{"compound": "ordered MoS0.5Se1.5", "space_group": "P3m1, No. 156", "system": "substitutional Br impurity at the Se site (site 2 of 3), 1 in 12", "method": "MACE-MPA-0 (machine-learned potential)", "remark": "doubtful: it includes the strain energy of another functional's geometry", "substitution energy [eV]": 0.69}
{"compound": "ordered Ta0.5Nb0.5C", "space_group": "R-3m, No. 166", "system": "substitutional Cr impurity at the Nb site, 1 in 7", "method": "PET-OMat-S (machine-learned potential)", "substitution energy [eV]": 1.71}
{"compound": "marcasite FeS2", "space_group": "Pnnm, No. 58", "system": "substitutional Cl impurity at the S site, 1 in 16", "method": "DFT (PBE)", "substitution energy [eV]": 1.18}
{"compound": "ordered Hf0.25Ti0.75O2", "space_group": "Cm, No. 8", "system": "substitutional N impurity at the O site (site 1 of 8), 1 in 24", "method": "r2SCAN meta-GGA", "substitution energy [eV]": 5.50}